Computed values

transition-state theory on optB88-vdW//r²SCAN+rVV10 gives the reaction N-H* + RuCpEt(CO)2 → N-RuEt(CO)2* + CpH (RuCpEt(CO)2 = dicarbonyl(cyclopentadienyl)(ethyl)ruthenium) at a full inhibitor layer of acetylacetone (enol) (bound by Hacac + NH2* → C5H7O2* + NH3; 3.4 per nm²) on a-Si3N4 with 4.3 NH2/nm² and 4.3 NH/nm² (1.16 nm² supercell, gas pressure 10 Pa) (remark: not checked against measurements; from a constrained structure, not a true saddle; its edge-sharing tetrahedra may be unusually reactive; one patch of a glass that a learned potential made; the final products' energy is unknown; the slab has a lower form; with estimated vibrations) a log₁₀ of the net reaction rate per surface site (s⁻¹) at 150 °C, side reactions ignored of -58.1, a log₁₀ of the net reaction rate per surface site (s⁻¹) at 250 °C, side reactions ignored of -47.4 and a log₁₀ of the net reaction rate per surface site (s⁻¹) at 350 °C, side reactions ignored of -40.0. CCSD(T)//PBE0-D3(BJ) predicts that the gas-phase reaction ZrCl3(NH2) → ZrCl2(NH2) + Cl (remark: not checked against measurements) has a BDE at 298 K of 475.4 kJ/mol. detailed balance with unit sticking on optB88-vdW//rev-vdW-DF2 predicts that SiHI3 on the Si-terminated (110) surface of Mo5Si3 (remark: the same calculation in rev-vdW-DF2 missed its lab check on binding energies) has a log10(k_des/s⁻¹) at 200 °C of 8.1, a log10(k_des/s⁻¹) at 300 °C of 9.6 and a log10(k_des/s⁻¹) at 400 °C of 10.7. ωB97M-V//ωB97X-D3(BJ) predicts that SiH3Cl + SiH4 → Si2H6 + HCl (silylation, gas phase) has a κ_Eckart (highest TS, 100 °C) of 2, a κ_Eckart (highest TS, 200 °C) of 1.5, a κ_Eckart (highest TS, 300 °C) of 1.3 and a κ_Eckart (highest TS, 400 °C) of 1.2.